DFT results

PbSi4C5 [I-4, no. 82] / GGA-PBEsol / directional harmonic mean hole mass ⟨1/m_h*⟩⁻¹: 0.489 m0 / arithmetic mean of the Voigt and Reuss shear moduli: 151.8 GPa / polycrystalline Young's modulus (Hill): 361.3 GPa / elastic constant C11: 365.9 GPa / elastic constant C12: 91.92 GPa
cadmium lead sulfide (CdPb3S4) [Pm-3m, no. 221] / BLYP / volume: 27.2 Å3/atom
PN2Br5 [P1, no. 1] / rVV10 / electron effective mass: 1.14 m0
chalcopyrite BeSiN2 / DFT-LDA / formation enthalpy: -1.52 eV per atom
strontium oxide (SrO4) [C2/c, no. 15] / HSE06 hybrid DFT / volume: 12.8 Å3/atom
lithium tin fluoride (Li2SnF6) [P-31m, no. 162] / GGA-PBEsol / static dielectric constant κ: 7.3
Rb2MnCl4Br2 [I4/mmm] / HSE06 hybrid DFT / formation enthalpy: -1.45 eV per atom
AlAgSeTe [Cc, no. 9] / r2SCAN meta-GGA / static dielectric constant κ: 9.1
Ca4N2ClI [R-3m, no. 166], -1.2% biaxial strain in the (11-20) plane / HSE06 hybrid DFT / volume: 20.5 Å3/atom
CuAg2Sn [I4/mmm] / optB88-vdW (remark: without LO-TO splitting) / top zone-centre optical mode: 138 cm^-1
KTaF6 [P42/mcm] / BLYP (remark: doubtful: it includes the strain energy of another functional's geometry) / formation enthalpy: -3.34 eV per atom
Se [C2/m] / DFT-LDA (remark: without LO-TO splitting) / top zone-centre optical mode: 358 cm^-1; vs measured: Se (trigonal, P3121): highest zone-centre phonon = 237 cm⁻¹ (A1 mode, Raman scattering)
SiGe13 [I-4m2, no. 119] / r2SCAN meta-GGA / volume: 22.6 Å3/atom
HfCs2Br2I4 [C2/m, no. 12], on the lattice of Tl2HfBr2I4 / PET-OMat-S (machine-learned potential) (remark: without LO-TO splitting) / top zone-centre optical mode: 195 cm^-1
scandium gallium aluminum oxide (ScGa2AlO6) [C2/m, no. 12] / r2SCAN meta-GGA / formation enthalpy: -2.69 eV per atom
Y2CuGa intermetallic [Fm-3m, no. 225] / WC / density of electronic states g(E) within roughly 0.2 eV on either side of the Fermi level: 0.816 states/eV per atom / average Fermi velocity: 2.366 10⁵ m/s
SrHfCuAs2 [I-4m2] / vdW-DF2 / density of electronic states g(E) within roughly 0.2 eV on either side of the Fermi level: 0.810 states/eV per atom
vanadium tantalum niobium carbide (VTaNbC3) [C2, no. 5] / GGA-PBEsol / lattice parameter a: 5.338 Å / lattice parameter b: 9.222 Å / cell length c: 3.078 Å / ρ: 9.674 g/cm3 / average nearest-neighbor distance: 2.151 Å / average distance from Ta to its 6 nearest neighbors: 2.186 Å
Rb4SnGe3Sb2Bi2 [Cm, no. 8] / HISS / directional harmonic mean hole mass ⟨1/m_h*⟩⁻¹: 0.280 m0 / ΔE_mix vs. P3m1 Rb2Sn2SbBi and P3m1 Rb2Ge2SbBi: 10.74 meV/atom
vanadium tungsten molybdenum silicide (VW2MoSi8) [P4/mmm, no. 123] / LAK / density of electronic states g(E) within roughly 0.4 eV on either side of the Fermi level: 0.212 states/eV per atom
Hf3GeSn2 [P3m1, no. 156], on the lattice of Pb3GeSn2 / HSE03 / theoretical band gap: 0.00 eV
barium lead telluride (BaPb2Te3) [P-3m1, no. 164] / PET-OMAD-S (machine-learned potential) / formation enthalpy: -0.81 eV per atom
Zr4S2Te5Se [P1, no. 1] / HSE06+D3(BJ) (remark: doubtful: it includes the strain energy of another functional's geometry) / ΔE_mix vs. Cm Zr2SSe3 and Cm Zr2STe3: 1.747 meV/atom
Ti3CN2 [Immm, no. 71] / GGA-PBEsol / density of electronic states g(E) within roughly 0.2 eV on either side of the Fermi level: 0.352 states/eV per atom / arithmetic mean of the Voigt and Reuss shear moduli: 207.5 GPa / polycrystalline Young's modulus (Hill): 502.7 GPa / directionally averaged bare plasma frequency: 6.349 eV / (ρλ)_avg over directions: 7.982 10⁻¹⁶ Ω m² / ν (Hill average): 0.211